Simulation summary

| Crystal | Symmetry | Functional | Shear modulus [GPa] | Young's modulus [GPa] |
|---|---|---|---|---|
| HgBeSe2 | I-42d | r2SCAN+rVV10 | 29 | 76 |
| cubic ordered Mg<sub>0.75</sub>Cd<sub>0.25</sub> | Pm-3m | r2SCAN+rVV10 | 18 | 47 |
| orthorhombic Sc<sub>7</sub>SiS<sub>5</sub> | Cmcm | r²SCAN | 56 | 141 |
| hexagonal tantalum rhenium silicide TaReSi | P-62m | r2SCAN+rVV10 | 129 | 335 |
| hexagonal tantalum gallium carbide Ta<sub>3</sub>GaC<sub>2</sub> | P6<sub>3</sub>/mmc | r²SCAN | 160 | 394 |
| hexagonal Hf<sub>5</sub>CuPb<sub>3</sub> intermetallic | P6<sub>3</sub>/mcm | r²SCAN | 64 | 162 |
| SrGa2 | P6/mmm | r2SCAN+rVV10 | 38 | 91 |
| Hg6Tl | R-3 | r2SCAN+rVV10 | 5 | 14 |
| Ca2VWO6 | P21/c | r²SCAN | 92 | 233 |
| monoclinic La<sub>4</sub>CoCu<sub>3</sub> intermetallic | Pm | r2SCAN+rVV10 | 12 | 34 |
| cubic strontium zirconium oxide Sr<sub>6</sub>ZrO<sub>8</sub> | Fm-3m | r2SCAN+rVV10 | 60 | 149 |
| NiAs-type CuSn | P63/mmc | r²SCAN | 42 | 109 |